DFT results

* CuGaCd (Pmmm, orthorhombic), (001) in-plane biaxial strain of -2.25%, no out-of-plane cell relaxation: GGA-PBEsol (remark: doubtful) energy relative to the unstrained cell 18.71 meV/atom, mean in-plane stress, positive in tension -6.314 GPa
* K2S3 (Cmc21, orthorhombic), (001) in-plane biaxial strain of +3%, no out-of-plane cell relaxation: WC energy relative to the unstrained cell 6.828 meV/atom, mean in-plane stress, positive in tension 1.275 GPa
* α-quartz-type FePO4, (11-20) in-plane biaxial strain of -1.5%, no out-of-plane cell relaxation: PET-OMat-S (machine-learned potential) (remark: not the ground state) energy relative to the unstrained cell 1.264 meV/atom, mean in-plane stress, positive in tension -0.923 GPa
* WMoS2Se2 (P3m1), -2.4% biaxial strain in the (0001) plane: LDA (VWN) (remark: doubtful: it includes the strain energy of another functional's geometry) energy relative to the unstrained cell 5.030 meV/atom
* GeSi2N4 (Pm), -1.5% uniaxial strain along [010]: GGA-PBEsol (remark: doubtful) energy relative to the unstrained cell 3.651 meV/atom
* Mo3SnS5Se3 (P3m1, trigonal), [11-20] axis strained uniaxially by -3%: PET-OMAD-S+D3(BJ) (machine-learned potential) energy relative to the unstrained cell 9.311 meV/atom, uniaxial stress, positive in tension -5.625 GPa
* ZrPtSi (Pnma), +1.8% shear strain between [001] and [010]: MACE-MPA-0 (machine-learned potential) energy relative to the unstrained cell 1.846 meV/atom, shear stress 1.978 GPa
* TiO2 (P3121), -1.5% uniaxial strain along [0001]: LDA (remark: doubtful: it includes the strain energy of another functional's geometry) energy relative to the unstrained cell -0.752 meV/atom
* MgS (P63mc, hexagonal), (0001) in-plane biaxial strain of +2.4%, no out-of-plane cell relaxation: PET-OMAD-S+D3(BJ) (machine-learned potential) energy relative to the unstrained cell 10.12 meV/atom, mean in-plane stress, positive in tension 2.952 GPa
* zincblende BP, biaxially strained by +1.6% in the (001) plane: PET-MAD-S 1.6 (machine-learned potential) energy relative to the unstrained cell 6.527 meV/atom, mean in-plane stress, positive in tension 5.568 GPa
* NaLiTe2 (P63/mmc), -1.5% biaxial strain in the (0001) plane: MACE-MPA-0 (machine-learned potential) energy relative to the unstrained cell 2.339 meV/atom, mean in-plane stress, positive in tension -0.889 GPa
* ordered Ge0.125Sn0.875 (P-43m, cubic), [110] axis strained uniaxially by -0.8%: GFN1-xTB (tight binding) energy relative to the unstrained cell 0.378 meV/atom, uniaxial stress, positive in tension -0.438 GPa